* GeTe, two-dimensional structure: CHGNet 0.3.0 (machine-learned potential) (remark: doubtful) mean in-plane Young's modulus of the sheet 29.15 N/m
* WSeTe, sheet: DFT (PBEsol) mean in-plane Young's modulus of the sheet 111.5 N/m
* TiS2, two-dimensional structure: DFT-LDA mean in-plane Young's modulus of the sheet 87.45 N/m
* Ge2SSe, two-dimensional structure: DFT (PBE) (remark: doubtful: it relaxed to a cell whose proportions differ from the given one's by over 8%) mean in-plane Young's modulus of the sheet 23.07 N/m
* WMoS4, two-dimensional structure: PET-OMAD-S (machine-learned potential) mean in-plane Young's modulus of the sheet 122.4 N/m
* Al2TeSe, sheet: PET-OMAD-S (machine-learned potential) mean in-plane Young's modulus of the sheet 56.52 N/m
* MoSSe, two-dimensional structure: DFT (PBE) mean in-plane Young's modulus of the sheet 113.5 N/m
* PtS2, sheet: PET-OMat-S (machine-learned potential) mean in-plane Young's modulus of the sheet 71.04 N/m
* HfSeTe, two-dimensional structure: DFT (PBE) mean in-plane Young's modulus of the sheet 53.25 N/m
* PbCl2, two-dimensional structure: DFT (PBE) mean in-plane Young's modulus of the sheet 16.95 N/m
* SnTeSe, two-dimensional structure: DFT (PBE) mean in-plane Young's modulus of the sheet 40.44 N/m
* In4SSe2Te3, sheet: PET-OMAD-S (machine-learned potential) mean in-plane Young's modulus of the sheet 36.91 N/m
* AlTe, two-dimensional structure: DFT-LDA mean in-plane Young's modulus of the sheet 21.75 N/m
* Bi2S3, two-dimensional structure: PBE+D3 mean in-plane Young's modulus of the sheet 67.22 N/m
* SnMgO2, two-dimensional structure: MACE-MPA-0 (machine-learned potential) mean in-plane Young's modulus of the sheet 37.97 N/m
* CdCl2, two-dimensional structure: DFT (PBE) mean in-plane Young's modulus of the sheet 24.12 N/m
* InBr, two-dimensional structure: revPBE mean in-plane Young's modulus of the sheet 10.25 N/m
* MoS2, two-dimensional structure: DFT (PBE) mean in-plane Young's modulus of the sheet 124.0 N/m
* GeSb2Se2Te2, two-dimensional structure: PET-OMAD-S (machine-learned potential) mean in-plane Young's modulus of the sheet 59.74 N/m
* W2SSe3, two-dimensional structure: GFN1-xTB (tight binding) mean in-plane Young's modulus of the sheet 108.6 N/m
* WSe2, two-dimensional structure: DFT (r2SCAN) mean in-plane Young's modulus of the sheet 123.7 N/m
* MoO2, sheet: revPBE mean in-plane Young's modulus of the sheet 200.3 N/m
* HfO2, two-dimensional structure: SevenNet-l3i5 (machine-learned potential) mean in-plane Young's modulus of the sheet 141.8 N/m
* GeBi2Te4, two-dimensional structure: DFT (PBEsol) mean in-plane Young's modulus of the sheet 81.50 N/m